Calculated properties

With DFT-PBEsol, we obtain for a neutral Cd vacancy (site 1 of 2) in Cd₂Zn₃S₅ (Cm, No. 8) (30-atom simulation cell, with respect to the elemental phases) (remark: doubtful) a ΔEf of 3.84 eV.
With OFR2, we obtain for neutral antisite Cd on the Te sublattice (next to 2 Cd and 4 Mg) in MgCdTe₂ (C2/m, No. 12) (48-atom simulation cell, with respect to the elemental phases) (remark: doubtful: it includes the strain energy of another functional's geometry) a ΔEf of 1.36 eV.
Calculations on an In dopant on an Al site in orthorhombic AgAlO₂ (1 out of 8) with DFT-r2SCAN yield a substitution energy of 4.64 eV.
With DFT-PBEsol, we obtain for a Cd dopant on an Al site in HfFePdAl (I4̄m2, No. 119) (1 out of 8) a lattice constant a of 4.372 Å, a c-axis lattice parameter of 6.220 Å, an average nearest-neighbor distance at the 8-coordinate dopant site of 2.749 Å and a per-atom volume change ΔV/V0 of 0.820 %.